At the ωB97X-D3(BJ) level, gaseous Co(CO)(NO)⁻ (doublet, anion of: carbonyl(nitrosyl)cobalt) shows an internuclear separation R(Co–C) of 1.710 angstrom, an internuclear separation R(Co–N) of 1.794 angstrom and a ∠C–Co–N of 180 deg.